Calculations on a sheet of Zr2Se3Te (space group Cm) (1 layer) with r2SCAN+D3(BJ) yield an energy of cleavage of 0.3 J/m^2.
Calculations on ZrPtSi2 (space group Cmcm) with SOGGA yield a DOS within ~0.4 eV of E_F of 0.255 states/eV per atom.
With PBEsol, we obtain for neutral antisite ruthenium on the platinum sublattice (Ru(Pt)) in Ru5Pt (space group P-62m) (supercell size: 36 atoms) a DOS within ~0.4 eV of E_F of 0.884 states/eV per atom.
With PBEsol, we obtain for FrGaSSe (space group P-1) a calculated band gap of 2.5 eV.